Simulation summary

1. Hf(NEtMe)4 adsorbed on Si(100)-(2×1), with one NH2 and one H on each dimer, and every NH2 on the same side of the row, coverage 0.42 per nm², intact: r²SCAN+rVV10 E_def(surface) 0.20 eV, E(adsorbate in adsorbed geometry) − E(relaxed free adsorbate) 0.64 eV, interaction energy of the deformed adsorbate and surface -1.76 eV, non-local van der Waals contribution to the adsorption energy -0.72 eV
2. fluorinated m-HfO2(-111) (18.3 F/nm²) with adsorbed MoO2Cl2, coverage 0.76 per nm², intact: r²SCAN+rVV10 (remark: the surface is metastable, as it has a lower form; a bond of the surface opens) E_def(surface) 0.76 eV, E(adsorbate in adsorbed geometry) − E(relaxed free adsorbate) 0.41 eV, interaction energy of the deformed adsorbate and surface -2.28 eV, non-local van der Waals contribution to the adsorption energy -0.42 eV, change in vibrational zero-point energy (ZPE) due to adsorption 0.04 eV, highest harmonic wavenumber of the adsorbate 1047 cm-1
3. BH3 adsorbed on fluorinated α-Al2O3(0001), with 15.3 bridging F per nm², coverage 0.73 per nm², intact: r²SCAN+rVV10 E_def(surface) 0.01 eV, E(adsorbate in adsorbed geometry) − E(relaxed free adsorbate) 0.01 eV, interaction energy of the deformed adsorbate and surface -0.23 eV, non-local van der Waals contribution to the adsorption energy -0.11 eV, change in vibrational zero-point energy (ZPE) due to adsorption 0.07 eV, highest harmonic wavenumber of the adsorbate 2691 cm-1
4. Sn(NMe2)4 adsorbed on dried amorphous SiO2, with strained, exposed Si and 1.4 free OH per nm², coverage 0.69 per nm², intact: r²SCAN+rVV10 (remark: one small patch, and a learned potential made the glass; the surface is metastable, as it has a lower form) E_def(surface) 3.30 eV, E(adsorbate in adsorbed geometry) − E(relaxed free adsorbate) 1.64 eV, interaction energy of the deformed adsorbate and surface -8.34 eV, non-local van der Waals contribution to the adsorption energy -0.74 eV
5. B2H6 on amorphous Si3N4 bearing NH2 and NH at 4.3 and 4.3 per nm², respectively, coverage 0.86 per nm², intact: r²SCAN+rVV10 (remark: one small patch, and a learned potential made the glass; the surface is metastable, as it has a lower form; at best metastable, as a reacted form is lower in r2SCAN+rVV10) E_def(surface) 0.02 eV, E(adsorbate in adsorbed geometry) − E(relaxed free adsorbate) 0.01 eV, interaction energy of the deformed adsorbate and surface -0.42 eV, non-local van der Waals contribution to the adsorption energy -0.22 eV